Computed values

optB88-vdW//rev-vdW-DF2 gives dissociation of adsorbed SiHSiH into 2 adsorbed SiH on Ru(10-15) (remark: not checked against measurements; an adsorbate has partly split) a reaction energy with each species adsorbed separately of -0.13 eV. optB88-vdW//r2SCAN+rVV10 gives the reaction MoH(C5H5)2* + H2 → MoH2(C5H5)2* + H* (with that H on an atom that held the fragment) on amorphous SiO2 with 4.1 OH per nm², carrying the product of O-H* + MoCp2H2 → O-MoH(C5H5)2* + H2 (supercell area of 1.45 nm²) (remark: not checked against measurements; a product has no bond to the surface, and might desorb; one patch of a glass that a learned potential made; other bonds change too; the precursor's own reaction is doubtful; the slab has a lower form) a final-state energy with products adsorbed, relative to reactants at infinite separation of -0.15 eV. RPBE//rev-vdW-DF2 gives acac(ads) + NH3(ads) → Hacac(ads) + NH2(ads) on Ir(111) (Hacac: acetylacetone (enol), acac: acetylacetonate) (remark: not checked against measurements) a reaction energy with each species adsorbed separately of 0.58 eV. RPBE//rev-vdW-DF2 predicts that the Si2H6* → SiH3SiH2* + H* step on the Ni-terminated δ-Ni2Si(100) slab (axes b < a < c) (remark: not checked against measurements; a bond is so stretched that an adsorbate may be little more than its pieces) has a reaction energy with each species adsorbed separately of -0.10 eV. rev-vdW-DF2 predicts that the reaction Mo(PhEt)* + O* → Mo* + cyclo[C(CH2CH3)CHCH(O)CHCHCH]* on Mo(111) (PhEt: ethylbenzene) (remark: this method puts whole depositions too far uphill) has a reaction energy with each species adsorbed separately of 1.66 eV. rev-vdW-DF2 on r2SCAN+rVV10 geometries gives the reaction Si-O + HBr → Si-Br + H-O of one molecule with one Si-O bond in Si2N2O (amorphous) (at a typical Si–O–Si linkage of 135°, breaking bond 1.63 Å, target Si bonded to 2 O and 2 N, leaving O to 2 Si) (remark: the same calculation in r2SCAN+rVV10 missed its lab check on reaction energies; a learned potential made the glass) an energy of the product minus that of the free molecule plus the empty glass of 2.03 eV. RPBE//r2SCAN+rVV10 predicts that the reaction H* + H* → H2(g) (recombinative desorption; both atoms leave one Si atom) with both atoms from the first of two neighbouring top atoms that aren't dimerised (SiH-H and GeH-H) on Si(001)-(2×1):H (surface supercell of 2.36 nm²) (remark: not checked against measurements) has an energy change of reaction, final state = separated products of 1.20 eV and a surface reaction energy excluding product desorption of 1.67 eV. r2SCAN+rVV10//rev-vdW-DF2 predicts that the reaction Rh(acac)(CO)2* + H* → Rh(CO)2* + Hacac* on Al/Rh-terminated RhAl(110) (Hacac: acetylacetone (enol), acac: acetylacetonate) (remark: this method puts whole depositions too far uphill) has a reaction energy with each species adsorbed separately of 0.03 eV. RPBE//rev-vdW-DF2 predicts that the reaction 2 NH* → NH2* + N* on N-terminated ε-TaN(10-11) (remark: not checked against measurements) has a reaction energy with each species adsorbed separately of 0.54 eV. r2SCAN+rVV10//rev-vdW-DF2 gives the decomposition of adsorbed SiBr3 to adsorbed SiBr2 and adsorbed Br on the silicon-terminated (10-11) face of hexagonal MoSi2 (remark: not checked against measurements; the surface itself rearranges) a reaction energy with each species adsorbed separately of -0.99 eV. r2SCAN+rVV10 predicts that the reaction 2 As (top layer) → As2(g) + a dimer vacancy (desorption of a group V dimer) at the two atoms of one dimer (bare As and bare As) on clean Si(001)-2×1, strained by +3.0% in its plane (2.51 nm² cell) (remark: not checked against measurements) has an energy change of reaction, final state = separated products of 5.34 eV. r2SCAN+rVV10//rev-vdW-DF2 gives the reaction AlCl2* + CuI* → AlCl2I* + Cu* on Al-terminated θ-CuAl2(001) (remark: this method puts whole depositions too far uphill; the surface itself rearranges) a reaction energy with each species adsorbed separately of 0.14 eV. rev-vdW-DF2 on r2SCAN+rVV10 geometries gives the reaction Si-O + H2 → Si-H + H-O of one molecule with one Si-O bond in H-free a-SiO_xC_y with 9 at.% C (cell composition Si42C10O64) (single site chosen for a low-energy transition state: bond length 1.7 Å, Si under attack with 3 O and 1 C neighbors, departing O with 2 Si neighbors and a bond angle of 125°) (remark: the same calculation in r2SCAN+rVV10 missed its lab check on reaction energies; the glass is a bond-switching model) an energy of the product minus that of the free molecule plus the empty glass of -0.09 eV. rev-vdW-DF2 predicts that the reaction Pt(MeCp)(CH3)3* + H* → Pt(CH3)3* + MeCpH* on Si-terminated PtSi(011) (axes b < a < c) (MeCpH: 1-methylcyclopentadiene) (remark: this method puts whole depositions too far uphill) has a reaction energy with each species adsorbed separately of -2.07 eV. rev-vdW-DF2//r2SCAN+rVV10 predicts that the reaction HCOOH → O2CH* + H* (by O-H scission) on amorphous Al2O3 with 7.2 OH/nm² (supercell area of 1.11 nm²) (remark: not checked against measurements; one patch of a glass that a learned potential made; the slab has a lower form) has a ΔE_rxn (separated reactants → adsorbed products, surface annealed) of -1.35 eV. ωB97M-V//r2SCAN+rVV10 gives the reaction O-H* + Hf(NMe2)4 → O-Hf(NMe2)3* + HNMe2 (Hf(NMe2)4 = tetrakis(dimethylamido)hafnium) at a full inhibitor layer of 1,2,4-triazole (bound by triazole + OH* → C2H2N3* + H2O; 4.2 per nm²) on amorphous HfO2 with 6.7 OH/nm² (supercell area of 1.19 nm²) (remark: not checked against measurements; a surface atom is drawn up, over an unknown barrier; one patch of a glass that a learned potential made) a final-state energy with products adsorbed, relative to reactants at infinite separation of -0.53 eV and a ΔE_r for non-interacting reactants going to non-interacting products of -0.09 eV.